Computed values

Formula  Symmetry  System  Functional  Result
Co-Ag compound CoAg  No. 166  (11-20) slab, 8.1 Å thick film  PBE  magnetic moment per atom 0.86 μB/atom
Al2CS  No. 160  -  PBE  formation energy per atom -0.48 eV atom⁻¹